{"compound": "Co2CrGa", "space_group": "Fm-3m", "method": "GGA-PBEsol", "elastic stiffness constant C12 [GPa]": 205.7, "elastic stiffness constant C44 [GPa]": 151.9, "highest spin moment of any atom [μ_B]": 1.536, "ν (Hill average)": 0.336}